Compound	Space group	Functional	Result
Ba5In2Al2IrO13Cl	P63/mmc	r2SCAN meta-GGA	DOS effective mass md* of the conduction band 8.3 mₑ; electron effective density of states (Nc) at 300 K 6e+20 cm^-3; energy separation to the next conduction band of the same spin 0.00 eV; hole mass 26 mₑ; valence band DOS mass 10 mₑ; hole effective density of states (Nv) at 300 K 8.5e+20 cm^-3
Ca4Sb2S	I-42d	r2SCAN+rVV10	DOS effective mass md* of the conduction band 1.6 mₑ; electron effective density of states (Nc) at 300 K 4.9e+19 cm^-3; energy difference between the first and second conduction bands 0.17 eV; hole mass 0.52 mₑ; valence band DOS mass 0.91 mₑ; hole effective density of states (Nv) at 300 K 2.2e+19 cm^-3
RbK2NpF6	P21/c	r2SCAN meta-GGA	DOS effective mass md* of the conduction band 0.36 mₑ; electron effective density of states (Nc) at 300 K 5.5e+18 cm^-3; energy separation to the next conduction band of the same spin 0.58 eV; separation between the spin-up and spin-down conduction band minima 0.12 eV; valence band DOS mass 26 mₑ; hole effective density of states (Nv) at 300 K 3.4e+21 cm^-3
Dy2OS2	P21/c	r2SCAN meta-GGA	DOS effective mass md* of the conduction band 4.9 mₑ; electron effective density of states (Nc) at 300 K 2.7e+20 cm^-3; energy difference between the first and second conduction bands 0.00 eV; hole mass 1.1 mₑ; valence band DOS mass 1.3 mₑ; hole effective density of states (Nv) at 300 K 3.8e+19 cm^-3
TlCaErBr6	P-31c	r2SCAN+rVV10	DOS effective mass md* of the conduction band 2.5 mₑ; electron effective density of states (Nc) at 300 K 1e+20 cm^-3; energy difference between the first and second conduction bands 0.00 eV; hole mass 0.80 mₑ; valence band DOS mass 0.77 mₑ; hole effective density of states (Nv) at 300 K 1.7e+19 cm^-3
Mg3Ni5O8	R-3m	r2SCAN+U	DOS effective mass md* of the conduction band 2.8 mₑ; electron effective density of states (Nc) at 300 K 1.2e+20 cm^-3; energy separation to the next conduction band of the same spin 0.17 eV; separation between the spin-up and spin-down conduction band minima 0.02 eV; hole mass 1.9 mₑ; valence band DOS mass 1.4 mₑ
NaSrPaO4	Imma	r2SCAN meta-GGA	DOS effective mass md* of the conduction band 7.4 mₑ; electron effective density of states (Nc) at 300 K 5e+20 cm^-3; energy difference between the first and second conduction bands 0.19 eV; hole mass 5.8 mₑ; valence band DOS mass 8.7 mₑ; hole effective density of states (Nv) at 300 K 6.4e+20 cm^-3
Pb2FePaO8	Cmmm	r2SCAN meta-GGA	DOS effective mass md* of the conduction band 0.66 mₑ; electron effective density of states (Nc) at 300 K 1.3e+19 cm^-3; energy separation to the next conduction band of the same spin 0.91 eV; hole mass 2.9 mₑ; valence band DOS mass 3.1 mₑ; hole effective density of states (Nv) at 300 K 1.4e+20 cm^-3
Na2MnGe2S6	Cc	r2SCAN meta-GGA	DOS effective mass md* of the conduction band 2.0 mₑ; electron effective density of states (Nc) at 300 K 7.1e+19 cm^-3; energy separation to the next conduction band of the same spin 0.00 eV; hole mass 6.4 mₑ; valence band DOS mass 5.3 mₑ; hole effective density of states (Nv) at 300 K 3e+20 cm^-3
ZnInON	Pmc21	r2SCAN meta-GGA	DOS effective mass md* of the conduction band 0.063 mₑ; electron effective density of states (Nc) at 300 K 3.9e+17 cm^-3; energy difference between the first and second conduction bands 2.81 eV; hole mass 0.92 mₑ; valence band DOS mass 3.3 mₑ; hole effective density of states (Nv) at 300 K 1.5e+20 cm^-3
NaSbTe2	R-3m	r2SCAN+rVV10	DOS effective mass md* of the conduction band 0.23 mₑ; electron effective density of states (Nc) at 300 K 2.7e+18 cm^-3; energy difference between the first and second conduction bands 0.57 eV; hole mass 0.63 mₑ; valence band DOS mass 4.8 mₑ; hole effective density of states (Nv) at 300 K 2.6e+20 cm^-3
CrF3 (chromium trifluoride)	Pnma	r2SCAN+U	DOS effective mass md* of the conduction band 7.8 mₑ; electron effective density of states (Nc) at 300 K 5.4e+20 cm^-3; energy separation to the next conduction band of the same spin 0.00 eV; hole mass 10 mₑ; valence band DOS mass 13 mₑ; hole effective density of states (Nv) at 300 K 1.1e+21 cm^-3
Rb2AgInF6	Fm-3m	r2SCAN meta-GGA	DOS effective mass md* of the conduction band 0.47 mₑ; electron effective density of states (Nc) at 300 K 8.1e+18 cm^-3; energy difference between the first and second conduction bands 4.17 eV; hole mass 2.6 mₑ; valence band DOS mass 12 mₑ; hole effective density of states (Nv) at 300 K 9.9e+20 cm^-3
C6H9Cl3N2O5Sn	P-1	r2SCAN+rVV10	DOS effective mass md* of the conduction band 2.6 mₑ; electron effective density of states (Nc) at 300 K 1e+20 cm^-3; energy difference between the first and second conduction bands 0.04 eV; valence band DOS mass 16 mₑ; hole effective density of states (Nv) at 300 K 1.6e+21 cm^-3; energy separation between the two highest valence bands 0.27 eV
C16H12BrNO	P-1	r2SCAN+rVV10	DOS effective mass md* of the conduction band 4.5 mₑ; electron effective density of states (Nc) at 300 K 2.4e+20 cm^-3; energy difference between the first and second conduction bands 0.12 eV; hole mass 7.6 mₑ; valence band DOS mass 4.8 mₑ; hole effective density of states (Nv) at 300 K 2.7e+20 cm^-3
CsSO3F (cesium fluorosulfate)	P21/c	r2SCAN meta-GGA	DOS effective mass md* of the conduction band 0.53 mₑ; electron effective density of states (Nc) at 300 K 9.6e+18 cm^-3; energy difference between the first and second conduction bands 1.32 eV; hole mass 47 mₑ; valence band DOS mass 29 mₑ; hole effective density of states (Nv) at 300 K 3.9e+21 cm^-3
ZnRh2Se4	Fd-3m	r2SCAN meta-GGA	DOS effective mass md* of the conduction band 1.0 mₑ; electron effective density of states (Nc) at 300 K 2.7e+19 cm^-3; energy difference between the first and second conduction bands 0.00 eV; hole mass 1.9 mₑ; valence band DOS mass 11 mₑ; hole effective density of states (Nv) at 300 K 8.7e+20 cm^-3
ZrMo2O8 (zirconium molybdate)	Pmn21	r2SCAN meta-GGA	DOS effective mass md* of the conduction band 0.99 mₑ; electron effective density of states (Nc) at 300 K 2.5e+19 cm^-3; energy difference between the first and second conduction bands 0.24 eV; hole mass 3.8 mₑ; valence band DOS mass 5.8 mₑ; hole effective density of states (Nv) at 300 K 3.5e+20 cm^-3
CaGd4O7	P-1	r2SCAN meta-GGA	DOS effective mass md* of the conduction band 0.81 mₑ; electron effective density of states (Nc) at 300 K 1.8e+19 cm^-3; energy separation to the next conduction band of the same spin 0.12 eV; separation between the spin-up and spin-down conduction band minima 0.04 eV; hole mass 12 mₑ; valence band DOS mass 4.7 mₑ
LiAg2BrCl2	Cmc21	r2SCAN+rVV10	DOS effective mass md* of the conduction band 0.42 mₑ; electron effective density of states (Nc) at 300 K 6.7e+18 cm^-3; energy difference between the first and second conduction bands 2.36 eV; hole mass 2.8 mₑ; valence band DOS mass 4.2 mₑ; hole effective density of states (Nv) at 300 K 2.2e+20 cm^-3
Cs3TlW2S8	P-3m1	r2SCAN+rVV10	DOS effective mass md* of the conduction band 3.0 mₑ; electron effective density of states (Nc) at 300 K 1.3e+20 cm^-3; energy difference between the first and second conduction bands 0.01 eV; hole mass 1.8 mₑ; valence band DOS mass 3.5 mₑ; hole effective density of states (Nv) at 300 K 1.7e+20 cm^-3
RbBi(SeO4)2	R-3	r2SCAN meta-GGA	DOS effective mass md* of the conduction band 0.67 mₑ; electron effective density of states (Nc) at 300 K 1.4e+19 cm^-3; energy difference between the first and second conduction bands 1.26 eV; hole mass 5.4 mₑ; valence band DOS mass 12 mₑ; hole effective density of states (Nv) at 300 K 1.1e+21 cm^-3
C16H11AgF2N3O2P	P-1	r2SCAN+rVV10	DOS effective mass md* of the conduction band 6.8 mₑ; electron effective density of states (Nc) at 300 K 4.4e+20 cm^-3; energy difference between the first and second conduction bands 0.06 eV; hole mass 12 mₑ; valence band DOS mass 7.1 mₑ; hole effective density of states (Nv) at 300 K 4.7e+20 cm^-3
TlSb(SO4)2	P-3	r2SCAN meta-GGA	DOS effective mass md* of the conduction band 3.9 mₑ; electron effective density of states (Nc) at 300 K 2e+20 cm^-3; energy difference between the first and second conduction bands 0.12 eV; hole mass 14 mₑ; valence band DOS mass 23 mₑ; hole effective density of states (Nv) at 300 K 2.7e+21 cm^-3
CsBaAsSe4	P21/m	r2SCAN+rVV10	DOS effective mass md* of the conduction band 0.73 mₑ; electron effective density of states (Nc) at 300 K 1.6e+19 cm^-3; energy difference between the first and second conduction bands 0.50 eV; hole mass 0.87 mₑ; valence band DOS mass 2.1 mₑ; hole effective density of states (Nv) at 300 K 7.8e+19 cm^-3
Ca3CeNp2N6	C2/m	r2SCAN meta-GGA	DOS effective mass md* of the conduction band 7.0 mₑ; electron effective density of states (Nc) at 300 K 4.6e+20 cm^-3; energy separation to the next conduction band of the same spin 0.10 eV; hole mass 4.1 mₑ; valence band DOS mass 6.7 mₑ; hole effective density of states (Nv) at 300 K 4.4e+20 cm^-3
BaAgBSe3	C2/m	r2SCAN+rVV10	DOS effective mass md* of the conduction band 1.4 mₑ; electron effective density of states (Nc) at 300 K 4.3e+19 cm^-3; energy difference between the first and second conduction bands 0.70 eV; hole mass 0.65 mₑ; valence band DOS mass 1.4 mₑ; hole effective density of states (Nv) at 300 K 3.9e+19 cm^-3
C13H14BClN4O4	P-1	r2SCAN+rVV10	DOS effective mass md* of the conduction band 4.9 mₑ; electron effective density of states (Nc) at 300 K 2.7e+20 cm^-3; energy difference between the first and second conduction bands 0.06 eV; hole mass 18 mₑ; valence band DOS mass 11 mₑ; hole effective density of states (Nv) at 300 K 9.1e+20 cm^-3
Al2O3 (aluminium oxide)	Cmc21	r2SCAN meta-GGA	DOS effective mass md* of the conduction band 0.46 mₑ; electron effective density of states (Nc) at 300 K 7.7e+18 cm^-3; energy difference between the first and second conduction bands 4.31 eV; hole mass 5.1 mₑ; valence band DOS mass 11 mₑ; hole effective density of states (Nv) at 300 K 9.6e+20 cm^-3
UCl3F	C2/m	r2SCAN+rVV10	DOS effective mass md* of the conduction band 10 mₑ; electron effective density of states (Nc) at 300 K 8e+20 cm^-3; energy separation to the next conduction band of the same spin 0.00 eV; separation between the spin-up and spin-down conduction band minima 0.85 eV; hole mass 18 mₑ; valence band DOS mass 8.8 mₑ
CuSn(BO3)2	P-1	r2SCAN meta-GGA	DOS effective mass md* of the conduction band 18 mₑ; electron effective density of states (Nc) at 300 K 2e+21 cm^-3; energy separation to the next conduction band of the same spin 0.00 eV; hole mass 17 mₑ; valence band DOS mass 18 mₑ; hole effective density of states (Nv) at 300 K 1.9e+21 cm^-3
NaGaPH	P3m1	r2SCAN meta-GGA	DOS effective mass md* of the conduction band 1.2 mₑ; electron effective density of states (Nc) at 300 K 3.4e+19 cm^-3; energy difference between the first and second conduction bands 0.92 eV; hole mass 0.54 mₑ; valence band DOS mass 2.2 mₑ; hole effective density of states (Nv) at 300 K 8.1e+19 cm^-3